Computed values

CCSD(T)//ωB97X-D3(BJ) predicts that the gas-phase dissociative electron attachment e⁻ + As(SiMe3)Cl2 → As(SiMe3)Cl⁻ + Cl (remark: not checked against measurements) has a thermochemical reaction threshold ΔE(0 K) of 1.36 eV.
ωB97M-V//ωB97X-D3(BJ) gives the gas-phase reaction e + RhCl$_{2}$ → RhCl + Cl⁺ + 2e (remark: not checked against measurements) a thermochemical reaction threshold ΔE(0 K) of 16.05 eV.
PBE0-D3(BJ)//ωB97X-D3(BJ) gives dissociative electron attachment to gas-phase ZrOBr$_{2}$ yielding ZrOBr⁻ + Br (remark: not checked against measurements) a thermochemical reaction threshold ΔE(0 K) of 2.86 eV.
CCSD(T)//ωB97X-D3(BJ) gives the gas-phase dissociative ionization e⁻ + MgCl(OiPr) → MgCl⁺ + OiPr + 2 e⁻ (remark: not checked against measurements) a thermochemical reaction threshold ΔE(0 K) of 11.95 eV.
B2GP-PLYP-D3(BJ)//ωB97X-D3(BJ) predicts that the gas-phase dissociative ionization e⁻ + HfCp2(NH2) → HfCp2⁺ + NH2 + 2 e⁻ (remark: not checked against measurements) has a thermochemical reaction threshold ΔE(0 K) of 9.90 eV.
r2SCAN-D4//ωB97X-D3(BJ) gives the gas-phase dissociative ionization e⁻ + Mo(iPrCp)2H → Mo(iPrCp)H⁺ + iPrCp + 2 e⁻ (remark: not checked against measurements; a ground state's spin is unsure) a thermochemical reaction threshold ΔE(0 K) of 10.81 eV.
r2SCAN-D4//ωB97X-D3(BJ) gives the gas-phase dissociative ionization e⁻ + MoCl5(SMe) → MoCl5⁺ + SMe + 2 e⁻ (remark: not checked against measurements) a thermochemical reaction threshold ΔE(0 K) of 9.72 eV.
B2GP-PLYP-D3(BJ)//ωB97X-D3(BJ) gives the dissociative attachment reaction e⁻ + Pt(OAc)$_{2}$(g) → Pt(OAc)⁻(g, rearranged) + OAc(g) (remark: not checked against measurements) a thermochemical reaction threshold ΔE(0 K) of 2.51 eV.
r2SCAN-D4//ωB97X-D3(BJ) predicts that the gas-phase dissociative electron attachment e⁻ + SeO2Cl2 → SeOCl2⁻ + O (remark: not checked against measurements) has a thermochemical reaction threshold ΔE(0 K) of -0.60 eV.
r2SCAN-D4//ωB97X-D3(BJ) predicts that the gas-phase dissociative ionization e⁻ + Zn(NEtMe) → Zn⁺ + NEtMe + 2 e⁻ (remark: not checked against measurements) has a thermochemical reaction threshold ΔE(0 K) of 9.88 eV.
ωB97M-V//ωB97X-D3(BJ) gives dissociative electron attachment to gas-phase CFClBr yielding CFBr⁻ + Cl (remark: not checked against measurements) a thermochemical reaction threshold ΔE(0 K) of 1.29 eV.
PBE0-D3(BJ)//ωB97X-D3(BJ) gives the gas-phase ion-pair formation e⁻ + Ru(allyl)I(CO) → Ru(allyl)I⁻ + CO⁺ + e⁻ (remark: not checked against measurements) a thermochemical reaction threshold ΔE(0 K) of 14.32 eV.